{"formula": "NaAlPH", "sg": "#186", "case": "under 5 GPa", "xc": "r2SCAN", "change in volume [%]": -9.732}
{"formula": "delafossite PdCoO2", "sg": "R-3m", "case": "at 10 GPa", "xc": "r2SCAN", "change in volume [%]": -4.015}
{"formula": "GaAl2N3", "sg": "#164", "case": "under 4 GPa", "xc": "r2SCAN", "change in volume [%]": -1.446}
{"formula": "MgTe", "sg": "#160", "case": "under 2 GPa", "xc": "r2SCAN", "change in volume [%]": -4.764}
{"formula": "CB4Cl6O", "sg": "#160", "case": "under 3 GPa", "xc": "r2SCAN+D3(BJ)", "change in volume [%]": -15.22}
{"formula": "Ba2SH2", "sg": "#164", "case": "under 1.5 GPa", "xc": "r2SCAN", "change in volume [%]": -3.828}
{"formula": "Ba2Cu2CoO2S2", "sg": "#139", "case": "under 12 GPa", "xc": "PBEsol", "change in volume [%]": -10.26}
{"formula": "Rh5Cu", "sg": "P4/mmm", "case": "at 4 GPa", "xc": "r2SCAN", "change in volume [%]": -1.510}